HISS gives the (11-20) face of Y<sub>2</sub>NiZnO<sub>6</sub> (space group R-3, no. 148) (film 8.1 angstroms in thickness) a theoretical lowest direct bandgap of 2.604 eV.
r2SCAN meta-GGA predicts that ordered RbCl<sub>0.8</sub>I<sub>0.2</sub> (space group C2/m, no. 12) has a lattice parameter along the a axis of 15.85 angstrom, a lattice parameter b of 4.785 angstrom, a c lattice constant of 11.74 angstrom, a ρ of 2.980 g/cm³, a mean nearest-neighbour (NN) spacing of 3.310 angstrom and a lattice parameter β (conventional cell) of 119.4 °.
r2SCAN meta-GGA predicts that the (010) face of scandium(III) telluride (space group C2/c, no. 15) (film 18.3 angstroms in thickness) has an electron affinity of 4.48 eV.
HSE06 hybrid DFT predicts that AgLaCdF<sub>6</sub> (space group P-6, no. 174) has a theoretical band gap E<sub>g</sub> of 4.36 eV.